Calculated properties

## triclinic Mg$_{2}$V$_{2}$O$_{7}$
GW (G₀W₀@r2SCAN) results
calculated smallest direct gap: 5.04 eV
quasiparticle weight at the valence band maximum: 0.74
quasiparticle renormalization factor Z at the CBM: 0.73

## La1 Pd6 Sc1 (P4/mmm)
r²SCAN results
elastic constant C$_{11}$: 194 GPa
elastic constant C$_{12}$: 103 GPa
elastic constant C$_{13}$: 108 GPa
elastic constant C$_{33}$: 192 GPa
elastic constant C$_{44}$: 59.0 GPa
elastic constant C$_{66}$: 61.3 GPa